Simulation summary

According to HSE06, MnZn3SeTe3 [Amm2] (at 4 GPa) has a largest single-site spin moment (m_max) of 4.427 μ_B.

At the r²SCAN level, fct iron platinum (at 1.5 gigapascals) shows an a of 2.724 Å, a c-axis lattice parameter of 3.721 Å, a volumetric mass density of 15.09 g/cm³, an avg. NN distance r_NN of 2.678 Å and an average distance from the Pt site to its 12 nearest neighbors of 2.693 Å. Experiment gives FePt (CuAu type (L1_0), P4/mmm) at ambient pressure a = 2.719, c = 3.722 Å (primitive tetragonal cell, c/a = 1.369). Experiment gives FePt (tetraferroplatinum, P4/mmm) at ambient pressure a density of 15.07 g/cm³.